DFT results

Formula & Symmetry & System & Functional & a [Å] & Lattice parameter c [Å] & Density ρ [g/cc] & Mean NN distance [Å] & Minimum first-shell distance around Si [Å] & Longest Si–neighbour distance in the first coordination sphere [Å] \\
\hline
SnGeSi14 & P-42m & -1.6% biaxial strain in the (001) plane & DFT-PBE & 5.466 & 11.24 & 2.891 & 2.376 & 2.359 & 2.534 \\